Simulation summary

## antifluorite Li2O, +2% equibiaxial strain in (111)
PET-MAD-S 1.6 (machine-learned potential) results
energy relative to the unstrained cell: 4.041 meV/atom
mean in-plane stress, positive in tension: 3.941 GPa